Calculated properties

At the r2SCAN with independent particles and HSE06's gap level, ilmenite-type MnGeO3 [R-3] shows an Abbe's number of 38.0, a spread of the absorption onset energy E_onset between polarisations of 0.38 eV, an ion-clamped dielectric constant within the independent-particle approximation (IPA) of 3.78, a maximum theoretical power conversion efficiency (PCE) of a solar absorber layer 30 nm thick of 0.0 % and an α(589 nm) of 0.00 per μm. At the Meep, on r2SCAN level, monoclinic intermetallic Y5Au2 [C2/c] shows a wire-grid polarizer extinction ratio at 248 nm of 17.7 dB and an optical transmission through the wire-grid polarizer (WGP) at 248 nm of 43 %. At the r2SCAN+rVV10 level, the (10-17) surface plane of rhombohedral Ca2AsBr [R-3m] shows a surface energy γ of 0.6 J/m². At the r2SCAN+U with independent particles and r2SCAN+U's gap, at 589 nm level, CuNbO3F [P-1] shows a refractive-index anisotropy Δn at 589 nm (when below the direct energy gap) of 0.348 and an index of refraction at λ = 589 nm (if hν is below the direct bandgap) of 2.25. According to r2SCAN, orthorhombic scandium niobium carbide ScNb2C3 [Pnma] has a magnetic moment per atom of 0.0 μ_B/atom. According to r2SCAN+rVV10, hexagonal indium gallium sulfide InGaS3 [P6_1] has an average volume per atom of 23 Å³ per atom. At the r2SCAN+D4 level, rhombohedral Cu3TaSe3S [R3m] shows a K0 of 42 GPa. According to HSE06, orthorhombic mercury zinc selenide Hg2ZnSe3 [Imm2] has a calculated bandgap energy of 0.5 eV. At the r2SCAN+rVV10 level, the (0001) surface plane of trigonal RbSc(SO4)2 [P-3m1] (remark: may be polar) shows a surface energy γ of 1.1 J/m². At the r2SCAN level, perovskite GdTiO3 shows a calculated bandgap energy of 0.1 eV. At the r2SCAN level, the (051) surface of MnIr2 [Immm] shows a workfunction of 4.9 eV. According to phonons alone in PBEsol, with the spins held in order, at 300 K, Fe4CoAl2 [R-3m] has a phonon-limited electron mean free path at room temperature of 5.4 nm and a ρph(300 K) of 31.04 uOhm cm. According to the Bethe-Salpeter equation (on r2SCAN's bands), rhombohedral Mg3TeO6 [R-3] has a lowest singlet exciton binding energy from the Bethe–Salpeter equation of 1.112 eV, a singlet–triplet energy gap ΔEST of 335.2 meV, a first bright exciton's oscillator strength in its most strongly absorbed polarisation of 1.8 per nm³, a first bright exciton's total oscillator strength of 1.22 per nm³, an E(first non-dark singlet) − E(S1) of 516 meV and an energy separation from S1 to the first bright excitonic state of 516 meV. At the PBEsol level, the (10-10) surface plane of hexagonal barium niobium oxide Ba4Nb2O9 [P-62m] shows a surface energy γ of 0.8 J/m². At the HSE06 level, hexagonal SrAs2O6 [P6_3/mcm] shows an average volume per atom of 12 Å³ per atom. According to anisotropic Eliashberg theory in r2SCAN, hexagonal tantalum vanadium silicide Ta2V3Si [P6_3/mmc] has an anisotropic Eliashberg Tc (r2SCAN) of 8.1 K.